First-principles data

We ran B3LYP-D4/C-PCM on the first reaction intermediate in the H3O⁺-assisted hydrolytic scission of the Si–O linkage of SiF3–OSi(OH)3 (modelling SiO2) in water (6 further explicit waters, etchant at 1 mol/L, associative path; at this point: adduct) and found that its Si–O distance to the leaving group is 1.646 Å.
We ran rev-vdW-DF2 on atomic Si adsorbed on Rh(211) precovered with 4.5 Si per nm² (1.78 nm² cell) and found that its net Bader charge of the adsorbate is 0.59 e, its ΔΦ (after minus before adsorption) is -0.01 eV and its harmonic ν_max of the adsorbate is 264 1/cm.
We ran PBEsol ΔSCF on HSE06 geometries on an added F atom (bonded to 1 Ga at 1.77 Å; 1.0 Å into the amorphous SiO2 from the interface at the Ga face (0001) of GaN) at an O vacancy with added 2 F (charge 0; 0.9 Å into the amorphous SiO2 from the interface at the Ga face (0001) of GaN) in a stack of SiO2/GaN (polar faces) (remark: atoms' shifts narrowly missed their lab check; one small model of the interface) and found that its F 1s BE referenced to the GaN VBM (calibrated to a single experimental peak) is 682.45 eV.
We ran r2SCAN+rVV10 on a free-standing (01-12) film of 8 cation layers cut from α (corundum, R-3c) Al2O3 (indexed on a 4.8 × 4.8 × 13.0 Å cell, 2×2 cell, bare, doped with 2 Mg for Al and 1 O vacancy per 97 Å² cell, dopants in the second cation layer) (remark: this method missed its lab check; includes a move of the O vacancy to the surface) and found that its Mg dopant segregation energy from the center of the film (negative favors segregation) is -0.987 eV per Mg.
We ran ωB97X-D3(BJ) on the reactant complex of the gas-phase protolysis RhCl(CO)2 + CH3SH → Rh(CH3S)(CO)2 + HCl (singlet) and found that its Rh-Cl internuclear distance for the bond broken in going from reactants to products is 2.33 Å, its Rh-Cl Mayer bond order (bond broken by the reaction) is 0.70, its H-S internuclear distance for the bond broken in going from reactants to products is 1.35 Å, its H-S Mayer bond order (bond broken by the reaction) is 0.94, its Rh–S distance (bond formed in the reaction) is 2.38 Å and its Rh-S MBO (bond formed on reaction) is 0.56.
We ran r2SCAN+rVV10 on SiMe4 adsorbed on bare hexagonal La2O3(0001) (coverage 0.83 per nm², intact) (remark: not checked against measurements) and found that its adsorbate binding energy E_b (more negative = stronger binding) is -0.48 eV.
When Si-C bond cleavage of the SiF3-CH2Cl cluster by molecular HF in aqueous solution (pristine or plasma-exposed low-k film model) (3 further explicit waters, etchant at 1 mol/L, associative path) is calculated with r2SCAN-D4/SMD//B3LYP-D4 (remark: this method missed its lab check), the ΔG‡(25 °C, largest rise from reactants or any earlier minimum) is 111.8 kJ/mol and the lg(k/s⁻¹) per bond from Eyring theory at 25 °C and c(etchant) = 1 mol/L is -6.8.
We ran r2SCAN+rVV10 on the ligand transfer F* + ZrCl4 → Cl* + ZrFCl3, which hands Cl to a top Zn atom (originally bonded to 4 F and 1 O) on fluorinated wurtzite ZnO(10-10), with 11.9 F per nm² (1.34 nm² cell) (remark: the surface is metastable, as it has a lower form) and found that its zero-point energy correction to the transition-state energy, relative to the separated reactants is 0.03 eV and its ZPVE correction to ΔE_rxn (separated products relative to separated reactants) is 0.00 eV.